First-principles data

Formula	Symmetry	Case	measured	Theory	Remark	Result
wurtzite zinc oxide	P63mc, hexagonal	-	formation enthalpy = -350 kJ/mol (wurtzite, 300 K)	PBE	doubtful: it includes the strain energy of another functional's geometry	ΔHf -1.42 eV atom⁻¹
ordered Sb2Se0.5Te2.5	Cm, monoclinic	(010) slab, 4.2 Å thin film	-	PET-OMat-S (machine-learned potential)	-	surface energy per unit area 0.13 J/m²
Y2In2GaN5	C2/m, monoclinic	-	-	PBEsol	-	cell parameter a 5.773 Å; b-axis length 3.335 Å; unit cell dimension c 13.23 Å; mass per unit volume 7.213 g/cm³; average nearest-neighbor distance 2.314 Å; average bond length from Ga to its 6 closest atoms 2.243 Å
In2MoO6	P42/mnm	-	-	PBE	-	cell parameter a 4.875 Å; unit cell dimension c 9.630 Å; mass per unit volume 6.117 g/cm³; average nearest-neighbor distance 1.984 Å; minimum distance between any two atoms 1.928 Å
Ti2V2GeSi7	C2, monoclinic	-	-	PBE	-	electronic DOS in a window of about ±0.4 eV centered on the Fermi energy 0.376 states/eV per atom
ordered ZnS0.5Se0.5	Cm, monoclinic	(010) slab, 9.7 Å thin film	-	PBE0@PBE	-	E_vac − E_VBM 6.99 eV
BiSb5As6	Cm, monoclinic	-	-	SevenNet-l3i5 (machine-learned potential)	-	Hill-averaged shear modulus GH 12.22 GPa; modulus of elasticity (Hill average) 31.84 GPa; highest Γ-point phonon frequency of the simulation cell 204.5 cm^-1; ΔE_mix vs. C2/m SbAs and C2/m BiAs 0.985 meV atom⁻¹
zirconium oxysulfide	P213, cubic	nitrogen incorporated on the sulfur sublattice, 1/8 substitution	-	PBEsol	-	substitution energy E_sub 3.21 eV